{"compound": "Sn3Si5", "space_group": "Pm, No. 6", "system": "neutral vacant Si site (site 5 of 5), supercell size: 32 atoms, chemical potential limit: Sn-rich", "method": "HSE", "remark": "doubtful: it includes the strain energy of another functional's geometry", "formation energy [eV]": 3.27}
{"compound": "Y2RhCoC", "space_group": "P4/mmm, No. 123", "system": "neutral Rh-on-Co antisite defect, relative to the pure elements, supercell of 30 atoms", "method": "r²SCAN", "formation energy [eV]": -0.38}
{"compound": "Hf6TiN7", "space_group": "R-3, No. 148", "system": "neutral H at an interstitial site, relative to the pure elements, supercell of 28 atoms", "method": "HSE", "remark": "doubtful: it includes the strain energy of another functional's geometry", "formation energy [eV]": 1.55}
{"compound": "ScTiSnN", "space_group": "P-3m1, No. 164", "system": "neutral vacant Sc site, relative to the pure elements, supercell of 32 atoms", "method": "SevenNet-0 (machine-learned potential)", "formation energy [eV]": 2.77}
{"compound": "Lu5Ge3O", "space_group": "P63/mcm", "system": "neutral O vacancy, 36-atom cell, from the pure elements", "method": "r²SCAN", "formation energy [eV]": 6.15}
{"compound": "Hf3ZrO8", "space_group": "P-42m", "system": "neutral O vacancy (4-fold site), 24-atom cell, from the pure elements", "method": "SevenNet-0 (machine-learned potential)", "formation energy [eV]": 6.71}
{"compound": "Mo2CrPtN", "space_group": "P4/mmm, No. 123", "system": "neutral vacant Pt site, relative to the pure elements, supercell of 30 atoms", "method": "r²SCAN+rVV10", "remark": "doubtful: it includes the strain energy of another functional's geometry", "formation energy [eV]": 2.80}
{"compound": "HfSi2O6", "space_group": "C2/c, No. 15", "system": "neutral vacant O site (site 1 of 3), relative to the pure elements, supercell of 36 atoms", "method": "DFT-LDA", "remark": "doubtful: it includes the strain energy of another functional's geometry", "formation energy [eV]": 6.89}